First-principles data

RPBE//r2SCAN+rVV10 gives a neutral Sb atom on Si's site in chlorine-terminated Si(001)-2×1 surface (slab model with a 2.36 nm² lateral cell) (remark: r2SCAN+rVV10 missed its lab check) an E_seg(9→6), negative = favourable of 0.00 eV and a segregation energy from the ninth atomic layer to the top atomic layer, with that site's Cl gone to the gas as ½ Cl2 (negative if favourable) of 0.06 eV.